HSE06 gives WMo2Al in P42/mmc a c33 of 521.8 GPa, a c44 of 117.9 GPa, a Poisson's ratio (Voigt–Reuss–Hill average) of 0.266, an isotropic aggregate VP of 6.339 km s⁻¹, a transverse wave speed cT in a polycrystalline solid of 3.581 km s⁻¹ and a Debye temperature (elastic) of 480.6 K.
LDA gives Ni11AsSi4 in P4/mmm, No. 123 (middle pair) a near-Fermi-level density of states (DOS, window half-width ≈ 0.4 eV) of 0.646 states/eV per atom.